{"formula": "AuCu2Cs2Br6", "sg": "C2/m", "xc": "r2SCAN+rVV10", "nearest-neighbour bond length d(Cu–Br) [Å]": 2.32, "nearest-neighbour bond length d(Au–Br) [Å]": 2.61, "nearest-neighbour bond length d(Cs–Br) [Å]": 3.60}
{"formula": "Zn4Pt2Ba3", "sg": "C2/m", "xc": "r2SCAN meta-GGA", "modulus of elasticity in shear [GPa]": 12.0, "Young's modulus E [GPa]": 32.9, "negative ratio of transverse to axial strain": 0.37, "ρ_calc [g/cc]": 7.33, "bulk modulus of elasticity [GPa]": 41.0, "elastic anisotropy index Aᵁ": 0.48}
{"formula": "TiGeSi", "sg": "C2/c", "xc": "r2SCAN meta-GGA", "plasma frequency [eV]": 5.15, "Fermi-surface rms average of v_F [×10⁵ m/s]": 6.45, "resistivity–mean free path product (ρλ) [×10⁻¹⁶ Ω m²]": 12.9, "smallest principal plasma frequency [eV]": 4.96, "maximum plasma frequency [eV]": 5.31, "product of resistivity and electron mean free path along the most favourable axis [×10⁻¹⁶ Ω m²]": 11.4}
{"formula": "Al4La3Si2", "sg": "C2/m", "xc": "r2SCAN meta-GGA", "electric field gradient V_zz at Si [×10²¹ V/m²]": -0.83, "quadrupole asymmetry parameter for silicon": 0.21}